Compound; Symmetry; Case; Theory; Surface formation energy [J/m²]
corundum-type In2O3; R-3c; (0001) surface, 9.7 Å film; SevenNet-l3i5+D3(BJ) (machine-learned potential); 1.30